DFT results

[PBEsol+DMFT] rhombohedral SrCaNiZn (R3m): largest lasting moment of a d shell in the paramagnet = 0.034 μB, largest instantaneous moment of a d shell = 0.832 μB